First-principles data

r²SCAN+rVV10 run on GaN(10-10) surface without adsorbates, neutral As atom on N's site, 1.32 nm² cell (remark: this method missed its lab check) finished: E_seg (layer 6 → top layer), negative if favorable = -3.10 eV, ΔE_seg from layer 6 to layer 2, negative when the atom prefers layer 2 = -0.91 eV, segregation energy, 6th atomic layer → 3rd atomic layer (negative = favourable) = -0.38 eV, E_seg, 6th → 4th layer (negative if favorable) = -0.09 eV